TASK predicts that Zn7S3Te4 in Imm2, orthorhombic has a calculated E_g (direct) of 1.992 eV.